DFT results

Crystal  Space group  Case  Functional  Remark  Result
NbTa7Mo  Imm2, orthorhombic  -  r2SCAN meta-GGA  -  calculated band gap 0.00 eV
MnCo2Si  P4/mmm, tetragonal  neutral missing cobalt atom (v_Co), 32-atom cell  GGA-PBEsol  doubtful: the average over energy may be far from the value at the Fermi level itself, and can even change the other way  spin polarisation near the Fermi level 58.02 %